{"formula": "MoNi2Pt2Ti", "sg": "C2/m", "case": "+2% biaxial strain in the (001) plane, other dimensions held", "xc": "PBEsol", "N(E) within ~0.2 eV of E_F [states/eV per atom]": 0.815}
{"formula": "Pt3Se8Zr", "sg": "P2/m", "case": "-0.8% biaxial strain in the (001) plane", "xc": "PBE+D3(BJ)", "N(E) within ~0.4 eV of E_F [states/eV per atom]": 0.254, "energy relative to the unstrained structure [meV per atom]": 1.105, "mean in-plane normal stress in the tension-positive convention [GPa]": -1.041}
{"formula": "HfO4Si", "sg": "F-43m", "case": "on the lattice of GeSiO4", "xc": "PBE", "average nearest-neighbor distance [Å]": 1.590}
{"formula": "MgZnHf2O6", "sg": "Pmc21", "xc": "PBE", "m_e* [mₑ]": 0.43}
{"formula": "MoPtSe2Te2", "sg": "P3m1", "xc": "PBEsol", "N(E) within ~0.2 eV of E_F [states/eV per atom]": 0.522}
{"formula": "STeW", "sg": "R3m", "case": "+1.5% shear strain between [0001] and [1-100]", "xc": "PBEsol", "calculated E_g^dir [eV]": 1.645}
{"formula": "NaPSSe", "sg": "R3m", "xc": "HSE06@PBE", "calculated electronic band gap [eV]": 1.24}
{"formula": "Al4As2PSb", "sg": "Cm", "xc": "PBE", "calculated electronic band gap [eV]": 0.96}
{"formula": "MnN2Na2", "sg": "P-3m1", "xc": "HSE06", "magnetization M [μB per atom]": 0.48}
{"formula": "HfNb2Se8Zr", "sg": "P2/m", "xc": "PBE", "ΔE_f [eV/atom]": -0.66}
{"formula": "Ba2Cu3O8Y", "sg": "P4/mmm", "case": "+1.5% biaxial strain in the (100) plane, other dimensions held", "xc": "PBEsol", "N(E) within ~0.4 eV of E_F [states/eV per atom]": 0.549, "energy relative to the unstrained structure [meV per atom]": 4.408, "mean in-plane normal stress in the tension-positive convention [GPa]": 4.097}
{"formula": "Cd4S3Se", "sg": "P3m1", "case": "-1.5% biaxial strain in the (0001) plane, other dimensions held", "xc": "GLLB-SC", "m_e* [mₑ]": 0.15}
{"formula": "Cu4AlGa3O8", "sg": "P-3m1", "case": "-2.4% biaxial strain in the (0001) plane", "xc": "PET-OMAD-S (machine-learned potential)", "volume per atom [Å3/atom]": 10.3}
{"formula": "ZrTi2TaVN5", "sg": "Imm2", "case": "-1.5% uniaxial strain along [001]", "xc": "PBE", "maximum first-shell Ta–neighbour separation r_max [Å]": 2.182, "mean strain normal to the load axis [%]": 0.403}
{"formula": "BiO8Tl2V3", "sg": "C2/m", "xc": "PBE+U", "volume per atom [Å3/atom]": 14.4}
{"formula": "Ge3Li2O12Sc2Si", "sg": "P1", "xc": "MACE-MPA-0 (machine-learned potential)", "K_0 [GPa]": 101}
{"formula": "Mo3Ni2Si10", "sg": "I4/mmm", "case": "on the lattice of Co3Ni2Si10", "xc": "PBE", "N(E) within ~0.4 eV of E_F [states/eV per atom]": 0.541}
{"formula": "CuInCl4", "sg": "C2/m", "xc": "LDA", "ΔE_f [eV/atom]": -1.10}
{"formula": "B2CoFe2Ni", "sg": "Cm", "xc": "PBE", "N(E) within ~0.2 eV of E_F [states/eV per atom]": 0.909, "spin polarization P close to the Fermi level [%]": -42.17, "largest on-site spin moment [μB]": 1.999}
{"formula": "GaNbS2Se2", "sg": "P3m1", "case": "on the lattice of ScNbS2Se2", "xc": "PBE+D3(BJ)", "N(E) within ~0.2 eV of E_F [states/eV per atom]": 0.841}
{"formula": "Ge3Si", "sg": "R3m", "case": "-1.2% biaxial strain in the (11-20) plane", "xc": "PBEsol", "volume per atom [Å3/atom]": 21.8}
{"formula": "MnZnTe2", "sg": "R3m", "xc": "LDA", "remark": "not the ground state", "volume per atom [Å3/atom]": 28.5}
{"formula": "w-BN", "sg": "P63mc", "case": "+1.2% uniaxial strain along [1-100]", "xc": "PBE", "unit-cell parameter a [Å]": 2.577, "lattice constant c [Å]": 4.223, "calculated density [g/cc]": 3.416, "average nearest-neighbor distance [Å]": 1.571, "minimum first-shell distance around B [Å]": 1.571, "maximum first-shell B–neighbour separation r_max [Å]": 1.582, "experiment": "unstrained BN (wurtzite (B4), P63mc): a = 2.55, c = 4.215 Å (X-ray powder diffraction); unstrained BN (wurtzite, P63mc): density = 3.48 g/cm³ (300 K)"}
{"formula": "GeO6Si2", "sg": "C222", "case": "-2% biaxial strain in the (100) plane", "xc": "PBEsol", "volume per atom [Å3/atom]": 14.6}